Sc2S2Te (Immm)
functional: PET-MAD-S 1.6 (machine-learned potential)
remark: without LO-TO splitting
top zone-centre optical mode: 318 cm⁻¹

W<sub>5</sub>Al<sub>2</sub>CN<sub>2</sub> (No. 166)
functional: hybrid DFT (HSE06)
theoretical band gap: 0.00 eV